LaFeAl4 in Pmma
functional: optPBE-vdW
density of states within about 0.4 eV of the Fermi energy: 0.611 states/eV per atom

Ba-Ag-Zn-Al compound Ba₂Ag₃ZnAl₄ in P4̄m2, neutral V_Ba, simulation box of 40 atoms
functional: HSE03
density of states within about 0.4 eV of the Fermi energy: 0.529 states/eV per atom

niobium molybdenum nitride (NbMo₃N₄) in P3m1, W_Nb (site 1 of 2), 25% W doping
functional: OFR2
density of states within about 0.4 eV of the Fermi energy: 0.373 states/eV per atom

Co-Pd-Ni compound Co₅Pd₄Ni in P3m1, Pt_Co (site 3 of 5), 20% Pt doping
functional: AM05
density of states within about 0.4 eV of the Fermi energy: 1.098 states/eV per atom
spin polarisation in the vicinity of the Fermi level: -59.42 %
net magnetic moment of the simulation cell (spin only): 9.626 Bohr magnetons
maximum site-projected spin moment: 1.947 Bohr magnetons

Sc-Pd-In compound ScPd₂In₇ in I4/mmm, neutral V_In (4-fold site), simulation box of 30 atoms
functional: GGA-PBEsol
density of states within about 0.4 eV of the Fermi energy: 0.397 states/eV per atom

V-Al compound V₃Al in Cmmm
functional: r²SCAN
density of states within about 0.4 eV of the Fermi energy: 1.132 states/eV per atom

Mn-Cu-Zn compound MnCuZn₆ in P4/mmm, Fe_Mn, site fraction 1/4
functional: r²SCAN
density of states within about 0.4 eV of the Fermi energy: 0.287 states/eV per atom
spin polarisation in the vicinity of the Fermi level: -31.22 %
net magnetic moment of the simulation cell (spin only): 12.95 Bohr magnetons
maximum site-projected spin moment: 3.688 Bohr magnetons

zirconium copper germanide (ZrCuGe) in Pnma
functional: HSEsol
density of states within about 0.4 eV of the Fermi energy: 0.313 states/eV per atom

Nb3Rh in Pm-3n, Sb substituting for Nb, 1 in 24
functional: HSE03
density of states within about 0.4 eV of the Fermi energy: 0.638 states/eV per atom

platinum telluride (PtTe₂) in P3̄m1
functional: r²SCAN
density of states within about 0.4 eV of the Fermi energy: 0.367 states/eV per atom

Hf-Rh-Zn-Al compound HfRh₄Zn₂Al in P4/mmm, Ag_Rh, site fraction 1/16
functional: BEEF-vdW
density of states within about 0.4 eV of the Fermi energy: 0.234 states/eV per atom

LaCo4B in P6/mmm, Ca substituting for La (20-fold site), 1 in 6
functional: HSE06
remark: doubtful: the cells may be in different spin or electronic states, so their differences needn't come from the stated change
density of states within about 0.4 eV of the Fermi energy: 0.367 states/eV per atom
spin polarisation in the vicinity of the Fermi level: -21.97 %
net magnetic moment of the simulation cell (spin only): 31.85 Bohr magnetons
maximum site-projected spin moment: 1.980 Bohr magnetons